Calculated properties

When the band of the antisymmetric C-H stretch of CH2 bonded to two C (mixed with the antisymmetric C-H stretch of CH3 bonded to C; antisymmetric C-H stretch of CH2 bonded to C and Si; one mode per cell) at the reacting site after the step O-H* + Si(nPr)(OMe)3 → O-Si(nPr)(OMe)2* + MeOH on α-cristobalite SiO2(101) with 4.9 single silanols per nm² (1.6 nm² cell) is calculated with GGA-PBEsol (remark: such values missed their lab check in r2SCAN+rVV10; the product may have lower forms), the harmonic wavenumber is 2987 cm-1.